Computed values

| Compound | System | Method | Remark | Br-Si distance at the transition state (a bond that the reaction forms) [Å] | B-F distance at the transition state (a bond that the reaction forms) [Å] | B-Br distance at the transition state (a bond that the reaction breaks) [Å] | F-Si distance at the transition state (a bond that the reaction breaks) [Å] | Lower bound on the transition state's imaginary frequency [cm-1] |
|---|---|---|---|---|---|---|---|---|
| amorphous SiO2 with 4.1×10¹⁴ F atoms/cm² | ligand transfer F* + BBr3 → Br* + BFBr2, which hands Br to a top Si atom (originally bonded to 3 O and 1 F), A = 1.45 nm² per surface cell | r²SCAN+rVV10 | one patch of a glass that a learned potential made; the surface is metastable, as it has a lower form | 2.63 | 1.57 | 2.07 | 1.81 | 102 |